Calculations on Hg5Se2Te3 (Cm) with MACE-MPA-0+D3(BJ) (machine-learned potential) yield a lowest optical phonon at the zone centre (negative if imaginary) of 20.34 cm⁻¹.

Calculations on Pb3S2Se (I4/mmm) (-1% biaxial strain in the (001) plane) with PET-OMat-S (machine-learned potential) yield a lowest optical phonon at the zone centre (negative if imaginary) of 14.24 cm⁻¹.

Calculations on MoSSe (P63mc) (+1.6% biaxial strain in the (0001) plane) with MACE-MPA-0+D3(BJ) (machine-learned potential) yield a lowest optical phonon at the zone centre (negative if imaginary) of 23.48 cm⁻¹.

Calculations on Ga2TeSe (P-6m2) (at 3 GPa) with rVV10 yield a lowest optical phonon at the zone centre (negative if imaginary) of 30.06 cm⁻¹.

With PET-MAD-S 1.6 (machine-learned potential), we obtain for AlSbP2Br2 (P2/m) a lowest optical phonon at the zone centre (negative if imaginary) of -81.79 cm⁻¹.

Calculations on Pb2SSe (Pmm2) with GGA-PBE yield a lowest optical phonon at the zone centre (negative if imaginary) of -36.59 cm⁻¹.

Calculations on AlGa2PAs2 (Cm) with GFN1-xTB (tight binding) yield a lowest optical phonon at the zone centre (negative if imaginary) of 65.46 cm⁻¹.

Calculations on TiSe (P63/mmc) (+1.2% biaxial strain in the (0001) plane) with GGA-PBEsol yield a lowest optical phonon at the zone centre (negative if imaginary) of 172.5 cm⁻¹.